Computed values

Calculations on the gas-phase ion-pair formation e⁻ + PH(NEtMe)2 → PH(NEtMe)⁻ + NEtMe⁺ (rearranged) + e⁻ with PBE0-D3(BJ)//ωB97X-D3(BJ) (remark: not checked against measurements) yield a thermodynamic threshold energy at 0 K of 7.32 eV.

Calculations on a C atom (bonded to 3 H and F) of intact adsorbed CH3F on amorphous HfO2 with 6.7 OH per nm² (coverage 0.84 per nm²) with r²SCAN ΔSCF on r²SCAN+rVV10 geometries (remark: its lab check passed, but had no case like this; one small patch, and a learned potential made the glass; less sure, as electrons probably drifted into a level that the hole pulls down) yield a C 1s BE (vs. E_vac of the adsorbate-free surface, one-point calibration to experiment) of 292.47 eV.

Calculations on the recoil ejection of Br from the surface of initially bare amorphous InGaZnO4, then modified (added HBr: 1.7 per nm²) (kick along the outward normal to the Br atom, which has 1 Br-Ga bond to the surface and lies 0.52 Å below the highest atom, 1.16 nm² cell at 0 K, one trajectory after a recoil of 4.917 eV) with r²SCAN molecular dynamics (remark: a learned potential made the glass) yield an atomic-sphere-projected spin magnetic moment of the bromine at 16.3 fs into the trajectory of 0.00 μ_B, an atomic-sphere-projected spin magnetic moment of the bromine at 32.8 fs into the trajectory of 0.00 μ_B, an atomic-sphere-projected spin magnetic moment of the bromine at 52.3 fs into the trajectory of 0.00 μ_B, an atomic-sphere-projected spin magnetic moment of the bromine at 76.3 fs into the trajectory of 0.00 μ_B, an atomic-sphere-projected spin magnetic moment of the bromine at 104.8 fs into the trajectory of 0.34 μ_B and an atomic-sphere-projected spin magnetic moment of the bromine at 139.3 fs into the trajectory of 0.41 μ_B.

Calculations on the reaction OH(surface) + HCl(g) → Cl(surface) + H2O(g) on α-quartz SiO2(10-10) with 7.6 vicinal silanols per nm², after replacing 7.6 OH per nm² by Cl (surface unit cell of 1.31 nm²) with HSE06//r²SCAN+rVV10 (remark: not checked against measurements) yield a cumulative average reaction energy up to this coverage, starting from zero of 0.48 eV and a mean energy of reaction for raising the coverage from 5.4 per nm² to this value of 0.46 eV.

Calculations on substitutional Sc on an Hf site near the amorphous HfO2/amorphous SiO2 interface (interface 2, depth 0.0 Å into a-HfO2, 7 oxygen neighbors) with HSE06 hybrid DFT (remark: one site in one model; a metastable level; the glass itself may hold the carrier; this method missed its lab check) yield an E(0/-1) − EV, with EV of amorphous HfO2 of 0.57 eV, a depth of the (0/-1) defect level below the conduction band edge of amorphous HfO2 of 4.98 eV, an E(0/-1) − EV, with EV of amorphous SiO2 of 1.04 eV and a depth of the (0/-1) defect level below the conduction band edge of amorphous SiO2 of 6.43 eV.

Calculations on a Ga atom (bonded to 5 O at 1.84 to 2.15 Å) in a-InGaO (In:Ga = 1:2) (melt-quench model no. 6, without defects) with HSE06 on r²SCAN geometries (remark: such values missed their lab check; a learned potential made the glass) yield a nuclear quadrupole coupling constant C_Q of ⁷¹Ga of -31.9 MHz.

With HSE06 ΔSCF on r²SCAN geometries, we obtain for a Ga atom (neighbours O at 1.83, 1.94, 2.03 and 2.06 Å; H at 1.62 Å; nearest metal Ga at 3.06 Å; 1.62 Å from the defect) at an O vacancy holding two H (charge 0; as two H on metals; the missing O was bonded to 3 Ga; nearest metals Ga at 1.6 Å, Ga at 2.0 Å, Ga at 2.1 Å, Ga at 3.0 Å and Ga at 3.6 Å) in amorphous Ga2O3 (remark: not checked against measurements; a learned potential made the glass) a ΔEB(Ga 2p) with respect to the pristine-film Ga average of -0.20 eV.

Calculations on O-substituted 4H-SiC (P63mc, dopant concentration 7.6×10²⁰ cm⁻³, 1.56% of C positions) (r2SCAN cell dimensions of the dopant-free crystal, periodic neutral dopants, k site 4-fold coordinated by Si, local point group m, spin-orbit effects excluded) with r2SCAN meta-GGA (remark: not checked against measurements; another form is close in energy, and other methods may prefer it) yield a valence-band shift ΔEv relative to the undoped crystal, aligned at the host cores of -0.042 eV, a spectral weight retained by the valence band edge of 94 %, a percentage contribution of oxygen to the valence band maximum (VBM) of 0.7 %, an energy shift of the bottom of the conduction band on doping, with the cores of the host atoms lined up of 0.020 eV, a spectral weight retained by the conduction band edge of 76 % and an O contribution to the conduction band minimum of 0.2 %.

Calculations on the reaction SiH2Cl2* → SiH2Cl* + Cl* on Si-terminated PtSi(011) (axes b < a < c) precovered with 5.1 F per nm² (1.58 nm² cell) with harmonic transition-state theory on rev-vdW-DF2 (remark: this method missed its lab check on clean surfaces' barriers) yield a log10 of the forward rate coefficient in s⁻¹ at 200 °C of -7.3, a log10 of the forward rate coefficient in s⁻¹ at 300 °C of -4.0, a log10 of the forward rate coefficient in s⁻¹ at 400 °C of -1.7 and a log10 of the reactive sticking coefficient at 300 °C, neglecting site blocking by the layer of -17.3.

Calculations on lone cesium atom on a free-standing one-layer 1T-HfSe2 membrane with two Se vacancies, one in each face and as near each other as possible with r²SCAN+rVV10 (remark: not checked against measurements; the empty opening is metastable) yield a barrier to cross the sheet from its landing position of 3.13 eV.

Calculations on a strontium fluoride(110) slab (Fm-3m, No. 225) (cubic fluorite, top and bottom both Sr+F terminated, layer spacing 2.05 Å at the cleavage plane, slab thickness 16.4 Å, 1×1 cell, relaxed, Sr site at depth 1.96 Å relative to the top atom) with r2SCAN meta-GGA yield an outward displacement from the ideal bulk position of 0.08 Å, an in-plane displacement from the bulk position of 0.00 Å, a QTAIM atomic charge of 1.72 e and a shortest Sr-F interatomic distance of 2.484 Å.

Calculations on an In atom (bonded to 6 O at 2.08 to 2.32 Å) in a-InZnO (In:Zn = 2:1) (melt-quench model no. 8, without defects) with HSE06 on r²SCAN geometries (remark: such values missed their lab check, which had only other elements; a learned potential made the glass) yield an indium-115 quadrupolar coupling C_Q of -90 MHz.